the gas-phase protolysis Ti(N(CH3)2)3Cp + N2H4 → Ti(N(CH3)2)2(NH2NH)Cp + HN(CH3)2 | transition-state theory with Eckart tunneling on ωB97M-V//ωB97X-D3(BJ) (remark: this method missed its lab check on rates) | log10 of the rate constant in cm³ molecule⁻¹ s⁻¹ (100 °C, high-pressure limit) -26.5 | log10 of the rate constant in cm³ molecule⁻¹ s⁻¹ (200 °C, high-pressure limit) -24.4 | log10 of the rate constant in cm³ molecule⁻¹ s⁻¹ (300 °C, high-pressure limit) -23.0 | log10 of the rate constant in cm³ molecule⁻¹ s⁻¹ (400 °C, high-pressure limit) -21.9
gas-phase protolysis Ti(N(CH3)2)2Cl2 + CH3OH → Ti(N(CH3)2)2(CH3O)Cl + HCl | transition-state theory with Eckart tunneling on PBE0-D3(BJ)//ωB97X-D3(BJ) (remark: the same calculation in ωB97M-V missed its lab check on rates) | log10 of the rate constant in cm³ molecule⁻¹ s⁻¹ (100 °C, high-pressure limit) -16.5 | log10 of the rate constant in cm³ molecule⁻¹ s⁻¹ (200 °C, high-pressure limit) -16.2 | log10 of the rate constant in cm³ molecule⁻¹ s⁻¹ (300 °C, high-pressure limit) -15.9 | log10 of the rate constant in cm³ molecule⁻¹ s⁻¹ (400 °C, high-pressure limit) -15.7
homogeneous gas-phase protolytic reaction between HfI4 and PH3 producing Hf(PH2)I3 and HI | transition-state theory with Eckart tunneling on CCSD(T)//ωB97X-D3(BJ) (remark: the same calculation in ωB97M-V missed its lab check on rates; its basis overbinds saddles with such heavy atoms, so the barrier is probably too low) | log10 of the rate constant in cm³ molecule⁻¹ s⁻¹ (100 °C, high-pressure limit) -32.5 | log10 of the rate constant in cm³ molecule⁻¹ s⁻¹ (200 °C, high-pressure limit) -28.3 | log10 of the rate constant in cm³ molecule⁻¹ s⁻¹ (300 °C, high-pressure limit) -25.5 | log10 of the rate constant in cm³ molecule⁻¹ s⁻¹ (400 °C, high-pressure limit) -23.5
gas-phase abstraction Ir(EtCp)(CO)2 + H → Ir(cyclo[C(CHCH3)CHCHCHCH])(CO)2 + H2 | transition-state theory with Eckart tunneling on ωB97M-V//ωB97X-D3(BJ) (remark: not checked against measurements) | log10 of the rate constant in cm³ molecule⁻¹ s⁻¹ (100 °C, high-pressure limit) -14.4 | log10 of the rate constant in cm³ molecule⁻¹ s⁻¹ (200 °C, high-pressure limit) -13.7 | log10 of the rate constant in cm³ molecule⁻¹ s⁻¹ (300 °C, high-pressure limit) -13.2 | log10 of the rate constant in cm³ molecule⁻¹ s⁻¹ (400 °C, high-pressure limit) -12.8
gas-phase ligand exchange between Co(TMEDA)Cl2 and SiH2Cl2 to give CoH(TMEDA)Cl and SiHCl3, tmeda: tetramethylethylenediamine | transition-state theory with Eckart tunneling on ωB97M-V//ωB97X-D3(BJ) (remark: not checked against measurements) | log10 of the rate constant in cm³ molecule⁻¹ s⁻¹ (100 °C, high-pressure limit) -26.1 | log10 of the rate constant in cm³ molecule⁻¹ s⁻¹ (200 °C, high-pressure limit) -24.0 | log10 of the rate constant in cm³ molecule⁻¹ s⁻¹ (300 °C, high-pressure limit) -22.7 | log10 of the rate constant in cm³ molecule⁻¹ s⁻¹ (400 °C, high-pressure limit) -21.7
homogeneous gas-phase protolytic reaction between In(CH3O)(CH3)2 and CH3OH producing In(CH3O)2(CH3) and CH4 | transition-state theory with Eckart tunneling on PW6B95-D3(BJ)//ωB97X-D3(BJ) (remark: the same calculation in ωB97M-V missed its lab check on rates) | log10 of the rate constant in cm³ molecule⁻¹ s⁻¹ (100 °C, high-pressure limit) -22.2 | log10 of the rate constant in cm³ molecule⁻¹ s⁻¹ (200 °C, high-pressure limit) -20.7 | log10 of the rate constant in cm³ molecule⁻¹ s⁻¹ (300 °C, high-pressure limit) -19.6 | log10 of the rate constant in cm³ molecule⁻¹ s⁻¹ (400 °C, high-pressure limit) -18.8
gas-phase ligand exchange Ru(acac)2(CO)2 + AlCl3 → Ru(acac)Cl(CO)2 + Al(acac)Cl2, acac: acetylacetonate | transition-state theory with Eckart tunneling on ωB97M-V//ωB97X-D3(BJ) (ωB97X-V for some structures) (remark: not checked against measurements; in ωB97M-V at 300 °C it's limited by collisions, so only an upper bound; overstated, as the saddle lies below the reactants) | log10 of the rate constant in cm³ molecule⁻¹ s⁻¹ (100 °C, high-pressure limit) -9.6 | log10 of the rate constant in cm³ molecule⁻¹ s⁻¹ (200 °C, high-pressure limit) -9.6 | log10 of the rate constant in cm³ molecule⁻¹ s⁻¹ (300 °C, high-pressure limit) -9.6 | log10 of the rate constant in cm³ molecule⁻¹ s⁻¹ (400 °C, high-pressure limit) -9.5
the gas-phase protolysis Zn(C2H5)2 + (CH3)3CNH2 → Zn((CH3)3CNH)(C2H5) + C2H6 | transition-state theory with Eckart tunneling on PW6B95-D3(BJ)//ωB97X-D3(BJ) (remark: the same calculation in ωB97M-V missed its lab check on rates) | log10 of the rate constant in cm³ molecule⁻¹ s⁻¹ (100 °C, high-pressure limit) -27.4 | log10 of the rate constant in cm³ molecule⁻¹ s⁻¹ (200 °C, high-pressure limit) -25.1 | log10 of the rate constant in cm³ molecule⁻¹ s⁻¹ (300 °C, high-pressure limit) -23.4 | log10 of the rate constant in cm³ molecule⁻¹ s⁻¹ (400 °C, high-pressure limit) -22.2
homogeneous gas-phase protolytic reaction between NbH2Cl3 and H2 producing NbH3Cl2 and HCl | transition-state theory with Eckart tunneling on PW6B95-D3(BJ)//ωB97X-D3(BJ) (remark: the same calculation in ωB97M-V missed its lab check on rates) | log10 of the rate constant in cm³ molecule⁻¹ s⁻¹ (100 °C, high-pressure limit) -29.6 | log10 of the rate constant in cm³ molecule⁻¹ s⁻¹ (200 °C, high-pressure limit) -26.0 | log10 of the rate constant in cm³ molecule⁻¹ s⁻¹ (300 °C, high-pressure limit) -23.5 | log10 of the rate constant in cm³ molecule⁻¹ s⁻¹ (400 °C, high-pressure limit) -21.8
protonolysis channel of the gas-phase HfCl4 + HN(CH3)2 reaction leading to Hf(N(CH3)2)Cl3 + HCl | transition-state theory with Eckart tunneling on ωB97M-V//ωB97X-D3(BJ) (remark: this method missed its lab check on rates) | log10 of the rate constant in cm³ molecule⁻¹ s⁻¹ (100 °C, high-pressure limit) -21.8 | log10 of the rate constant in cm³ molecule⁻¹ s⁻¹ (200 °C, high-pressure limit) -20.0 | log10 of the rate constant in cm³ molecule⁻¹ s⁻¹ (300 °C, high-pressure limit) -18.9 | log10 of the rate constant in cm³ molecule⁻¹ s⁻¹ (400 °C, high-pressure limit) -18.1
gas-phase ligand-exchange reaction RuOF4 + TiCl4 → RuOClF3 + TiCl3F | transition-state theory with Eckart tunneling on r²SCAN-D4//ωB97X-D3(BJ) (remark: not checked against measurements) | log10 of the rate constant in cm³ molecule⁻¹ s⁻¹ (100 °C, high-pressure limit) -15.1 | log10 of the rate constant in cm³ molecule⁻¹ s⁻¹ (200 °C, high-pressure limit) -14.9 | log10 of the rate constant in cm³ molecule⁻¹ s⁻¹ (300 °C, high-pressure limit) -14.8 | log10 of the rate constant in cm³ molecule⁻¹ s⁻¹ (400 °C, high-pressure limit) -14.7
ligand exchange between Ir(CH2CHCH2)(CO)3 and SiH3N(CH3)2 to give Ir(N(CH3)2)(CO)3 and SiH3CH2CHCH2 in the gas phase | transition-state theory with Eckart tunneling on PW6B95-D3(BJ)//ωB97X-D3(BJ) (remark: not checked against measurements; a far lower saddle may exist) | log10 of the rate constant in cm³ molecule⁻¹ s⁻¹ (100 °C, high-pressure limit) -33.7 | log10 of the rate constant in cm³ molecule⁻¹ s⁻¹ (200 °C, high-pressure limit) -30.2 | log10 of the rate constant in cm³ molecule⁻¹ s⁻¹ (300 °C, high-pressure limit) -27.9 | log10 of the rate constant in cm³ molecule⁻¹ s⁻¹ (400 °C, high-pressure limit) -26.2
the gas-phase protolysis GeCl4 + H2O2 → GeCl3OOH + HCl | transition-state theory with Eckart tunneling on PW6B95-D3(BJ)//ωB97X-D3(BJ) (remark: the same calculation in ωB97M-V missed its lab check on rates) | log10 of the rate constant in cm³ molecule⁻¹ s⁻¹ (100 °C, high-pressure limit) -27.3 | log10 of the rate constant in cm³ molecule⁻¹ s⁻¹ (200 °C, high-pressure limit) -24.4 | log10 of the rate constant in cm³ molecule⁻¹ s⁻¹ (300 °C, high-pressure limit) -22.5 | log10 of the rate constant in cm³ molecule⁻¹ s⁻¹ (400 °C, high-pressure limit) -21.1
the gas-phase addition Ta((CH3)3CN)(N(CH3)2)3 + SiH2Cl2 → Ta(SiH2ClNC(CH3)3)(N(CH3)2)3Cl | transition-state theory with Eckart tunneling on r²SCAN-D4//ωB97X-D3(BJ) (remark: not checked against measurements; overstated, as the saddle lies below the reactants; may be far slower at low pressure) | log10 of the rate constant in cm³ molecule⁻¹ s⁻¹ (100 °C, high-pressure limit) -16.9 | log10 of the rate constant in cm³ molecule⁻¹ s⁻¹ (200 °C, high-pressure limit) -16.8 | log10 of the rate constant in cm³ molecule⁻¹ s⁻¹ (300 °C, high-pressure limit) -16.7 | log10 of the rate constant in cm³ molecule⁻¹ s⁻¹ (400 °C, high-pressure limit) -16.6
the gas-phase abstraction Ir(Me-amd)(CO)2 + Cl → Ir(CH3NC(CH3)NCH2)(CO)2 + HCl, Me-amd: N,N'-dimethylacetamidinate | transition-state theory with Eckart tunneling on PBE0-D3(BJ)//ωB97X-D3(BJ) (remark: not checked against measurements; in ωB97M-V at 300 °C it's limited by collisions, so only an upper bound; overstated, as the saddle lies below the reactants; the pair may be trapped as a complex) | log10 of the rate constant in cm³ molecule⁻¹ s⁻¹ (100 °C, high-pressure limit) -9.4 | log10 of the rate constant in cm³ molecule⁻¹ s⁻¹ (200 °C, high-pressure limit) -9.4 | log10 of the rate constant in cm³ molecule⁻¹ s⁻¹ (300 °C, high-pressure limit) -9.3 | log10 of the rate constant in cm³ molecule⁻¹ s⁻¹ (400 °C, high-pressure limit) -9.3
gas-phase ligand exchange MoCp2Cl2 + Al(CH3)3 → Mo(CH3)Cp2Cl + Al(CH3)2Cl | transition-state theory with Eckart tunneling on PW6B95-D3(BJ)//ωB97X-D3(BJ) (remark: not checked against measurements; spin-contaminated; a far lower saddle may exist; another path may be far faster) | log10 of the rate constant in cm³ molecule⁻¹ s⁻¹ (100 °C, high-pressure limit) -19.7 | log10 of the rate constant in cm³ molecule⁻¹ s⁻¹ (200 °C, high-pressure limit) -18.9 | log10 of the rate constant in cm³ molecule⁻¹ s⁻¹ (300 °C, high-pressure limit) -18.3 | log10 of the rate constant in cm³ molecule⁻¹ s⁻¹ (400 °C, high-pressure limit) -17.9
the gas-phase silylation SiH2I2 + SiH2Cl2 → SiHCl2SiHI2 + H2 | transition-state theory with Eckart tunneling on PW6B95-D3(BJ)//ωB97X-D3(BJ) (remark: not checked against measurements) | log10 of the rate constant in cm³ molecule⁻¹ s⁻¹ (100 °C, high-pressure limit) -49.2 | log10 of the rate constant in cm³ molecule⁻¹ s⁻¹ (200 °C, high-pressure limit) -42.0 | log10 of the rate constant in cm³ molecule⁻¹ s⁻¹ (300 °C, high-pressure limit) -37.2 | log10 of the rate constant in cm³ molecule⁻¹ s⁻¹ (400 °C, high-pressure limit) -33.8
homogeneous gas-phase protolytic reaction between PtCl2(CO)2 and HBr producing PtBrCl(CO)2 and HCl | transition-state theory with Eckart tunneling on ωB97M-V//ωB97X-D3(BJ) (remark: this method missed its lab check on rates) | log10 of the rate constant in cm³ molecule⁻¹ s⁻¹ (100 °C, high-pressure limit) -22.1 | log10 of the rate constant in cm³ molecule⁻¹ s⁻¹ (200 °C, high-pressure limit) -20.2 | log10 of the rate constant in cm³ molecule⁻¹ s⁻¹ (300 °C, high-pressure limit) -18.9 | log10 of the rate constant in cm³ molecule⁻¹ s⁻¹ (400 °C, high-pressure limit) -18.0
gas-phase reaction SiH[N(CH3)2]3 + BH3 → SiH2[N(CH3)2]2 + BH2N(CH3)2 | transition-state theory with Eckart tunneling on ωB97M-V//ωB97X-D3(BJ) (remark: not checked against measurements; overstated, as the saddle lies below the reactants) | log10 of the rate constant in cm³ molecule⁻¹ s⁻¹ (100 °C, high-pressure limit) -9.6 | log10 of the rate constant in cm³ molecule⁻¹ s⁻¹ (200 °C, high-pressure limit) -10.3 | log10 of the rate constant in cm³ molecule⁻¹ s⁻¹ (300 °C, high-pressure limit) -10.9 | log10 of the rate constant in cm³ molecule⁻¹ s⁻¹ (400 °C, high-pressure limit) -11.4
the gas-phase protolysis Sn(CH3)I3 + HI → SnI4 + CH4 | transition-state theory with Eckart tunneling on PBE0-D3(BJ)//ωB97X-D3(BJ) (remark: the same calculation in ωB97M-V missed its lab check on rates) | log10 of the rate constant in cm³ molecule⁻¹ s⁻¹ (100 °C, high-pressure limit) -31.2 | log10 of the rate constant in cm³ molecule⁻¹ s⁻¹ (200 °C, high-pressure limit) -27.6 | log10 of the rate constant in cm³ molecule⁻¹ s⁻¹ (300 °C, high-pressure limit) -25.2 | log10 of the rate constant in cm³ molecule⁻¹ s⁻¹ (400 °C, high-pressure limit) -23.5
ligand exchange between IrCl(CO)3 and SiH3N(CH3)2 to give Ir(N(CH3)2)(CO)3 and SiH3Cl in the gas phase | transition-state theory with Eckart tunneling on r²SCAN-D4//ωB97X-D3(BJ) (remark: not checked against measurements) | log10 of the rate constant in cm³ molecule⁻¹ s⁻¹ (100 °C, high-pressure limit) -20.1 | log10 of the rate constant in cm³ molecule⁻¹ s⁻¹ (200 °C, high-pressure limit) -19.3 | log10 of the rate constant in cm³ molecule⁻¹ s⁻¹ (300 °C, high-pressure limit) -18.7 | log10 of the rate constant in cm³ molecule⁻¹ s⁻¹ (400 °C, high-pressure limit) -18.3
homogeneous gas-phase protolytic reaction between Al(C2H5)2(OH) and H2O producing Al(C2H5)(OH)2 and C2H6 | transition-state theory with Eckart tunneling on CCSD(T)//ωB97X-D3(BJ) (remark: the same calculation in ωB97M-V missed its lab check on rates; overstated, as the saddle lies below the reactants) | log10 of the rate constant in cm³ molecule⁻¹ s⁻¹ (100 °C, high-pressure limit) -13.3 | log10 of the rate constant in cm³ molecule⁻¹ s⁻¹ (200 °C, high-pressure limit) -13.3 | log10 of the rate constant in cm³ molecule⁻¹ s⁻¹ (300 °C, high-pressure limit) -13.3 | log10 of the rate constant in cm³ molecule⁻¹ s⁻¹ (400 °C, high-pressure limit) -13.3
gas-phase reaction MoH2Cp2 + Si(OCH3)(OSiH3)3 → MoH2(CH3O)Cp + Si(OSiH3)3(cyclo[CHCHCHCHCH]), second reactant: a molecular model of a methoxy group; surface modeled: silica | transition-state theory with Eckart tunneling on ωB97M-V//ωB97X-D3(BJ) (remark: not checked against measurements) | log10 of the rate constant in cm³ molecule⁻¹ s⁻¹ (100 °C, high-pressure limit) -47.6 | log10 of the rate constant in cm³ molecule⁻¹ s⁻¹ (200 °C, high-pressure limit) -41.3 | log10 of the rate constant in cm³ molecule⁻¹ s⁻¹ (300 °C, high-pressure limit) -37.1 | log10 of the rate constant in cm³ molecule⁻¹ s⁻¹ (400 °C, high-pressure limit) -34.1
formation of IrOCl(CO)3 and N2 from IrCl(CO)3 and N2O by gas-phase O-atom transfer | transition-state theory with Eckart tunneling on r²SCAN-D4//ωB97X-D3(BJ) (remark: the same calculation in ωB97M-V missed its lab check on rates; part of the path wasn't followed, so the barrier may be higher; a far lower saddle may exist) | log10 of the rate constant in cm³ molecule⁻¹ s⁻¹ (100 °C, high-pressure limit) -38.9 | log10 of the rate constant in cm³ molecule⁻¹ s⁻¹ (200 °C, high-pressure limit) -33.3 | log10 of the rate constant in cm³ molecule⁻¹ s⁻¹ (300 °C, high-pressure limit) -29.7 | log10 of the rate constant in cm³ molecule⁻¹ s⁻¹ (400 °C, high-pressure limit) -27.2